Task: estimate the HSE06 result for Sn(Ca) in cubic CaF2 (Fm-3m, cubic) (remark: a further charge may be stable).
Answer: highest stable defect charge state 2 e and lower end of the stable charge-state range -4 e

Q: What does RPBE//rev-vdW-DF2 give for the reaction CH3C(C)C* → CH2C(C)C* + H* on Ni(111)?
A: The forward activation barrier from the adsorbed reactant is 1.55 eV.

Q: What does rev-vdW-DF2 give for acetylacetonate dissociation into CH3C(O)CHC(CH2)O and H on the Al/Ir-terminated (110) surface of IrAl (acac: acetylacetonate) (remark: this method missed its lab check)?
A: The forward activation barrier from the adsorbed reactant is 0.64 eV.

Task: estimate the ωB97M-V//ωB97X-D3(BJ) result for the gas-phase dissociative electron attachment e⁻ + PH(tBu) → PH⁻ + tBu (remark: not checked against measurements).
Answer: thermochemical onset at 0 K 1.59 eV

Task: estimate the rev-vdW-DF2 result for the reaction Al(CH3)2ClI* → Al(CH3)2Cl* + I* on Al-terminated Al3Ti(110) (remark: this method missed its lab check).
Answer: forward activation barrier from the adsorbed reactant 0.48 eV

Q: What does HSE06 give for a Si atom (bonded to 1 F at 1.59 Å and 3 C at 1.86 to 1.89 Å; bonded to the added F; 0.8 Å into the 4H-SiC from the interface at the Si face (0001) of 4H-SiC) at a Si dangling bond (backed by three C) with added F (charge 0; 0.1 Å into the 4H-SiC from the interface at the Si face (0001) of 4H-SiC) in a stack of SiO2/4H-SiC stack with (0001) and (000-1) interfaces (remark: one small model of the interface)?
A: The silicon partial atomic charge (IAO scheme, ground state) is 1.34 e.

Q: What does HSE06 on r²SCAN+rVV10 geometries give for a bilayer of α-In2Se3-type Ga2Se3 (fourfold side down) on α-In2Se3-type Ga2Se3 (fourfold side up) in AcBbA BaAcB stacking (sites labeled bottom to top, uppercase for anions and lowercase for cations) (remark: not checked against measurements)?
A: The calculated energy band gap is 1.7 eV.

Task: estimate the LAK on r²SCAN geometries result for an O atom (bonded to 4 In; 3.26 Å from the defect) (the lower in coupling of 2 such) at an O vacancy (charge +2; the missing O was bonded to 4 In; nearest metals In at 2.2 Å, In at 2.5 Å, In at 2.9 Å, In at 3.0 Å and In at 3.6 Å) in In2O3 in the amorphous phase (remark: such values missed their lab check; a learned potential made the glass).
Answer: ¹⁷O C_Q -2.78 MHz